Ta6W5Ru [Immm, No. 71] by r2SCAN => lattice constant a 4.549 Å, lattice constant b 6.429 Å, lattice constant c 13.62 Å
ordered In0.6Ga0.4P0.4As0.6 [C2, No. 5] by r2SCAN => lattice constant a 5.836 Å, lattice constant b 29.41 Å, lattice constant c 4.122 Å, density 5.110 g/cm³, mean distance to the nearest neighbour 2.510 Å, mean distance from Ga to its 4 nearest neighbours 2.466 Å
MoIr2Al8 [Immm, No. 71] by r2SCAN => lattice constant a 4.060 Å, lattice constant b 7.442 Å, lattice constant c 10.96 Å
TiAu2Al [Fm-3m, No. 225] by r2SCAN => lattice constant a 6.412 Å
Pt5Al3 [Pbam, No. 55], Co_Pt (next to 5 Al and 7 Pt), 1-in-20 replacement by r2SCAN => lattice constant a 5.391 Å, lattice constant b 10.74 Å, lattice constant c 3.967 Å, mean distance from the doped site to its 12 nearest neighbours 2.691 Å, change in volume per atom -1.222 %
Ta5TiC5Si [Cm, No. 8], O_C (site 4 of 5), with 20% oxygen by r2SCAN => lattice constant a 10.45 Å, lattice constant b 3.083 Å, lattice constant c 10.15 Å, mean distance from the doped site to its 5 nearest neighbours 2.301 Å, change in volume per atom -3.273 %
Ca6Zn5Sn [Immm, No. 71] by r2SCAN => lattice constant a 5.190 Å, lattice constant b 7.421 Å, lattice constant c 15.62 Å
AgAl6 [I4/mmm, No. 139] by r2SCAN => lattice constant a 2.860 Å, lattice constant c 27.56 Å, density 3.974 g/cm³, mean distance to the nearest neighbour 2.816 Å, shortest distance between two atoms 2.801 Å
In4Ga2PAs5 [P1, No. 1] by r2SCAN => lattice constant a 4.187 Å, lattice constant b 8.356 Å, lattice constant c 9.405 Å
CaIrP [P2_13, No. 198], Au_Ir, 1-in-8 replacement by r2SCAN => lattice constant a 6.206 Å, mean distance from the doped site to its 3 nearest neighbours 2.396 Å, change in volume per atom 1.105 %
GaAl2Sb3 [Cc, No. 9] by r2SCAN => lattice constant a 7.550 Å, lattice constant b 13.08 Å, lattice constant c 7.541 Å
cubic Mg2Si by r2SCAN => lattice constant a 6.338 Å [measured: a = 6.351 Å (CaF2 type, 300 K)]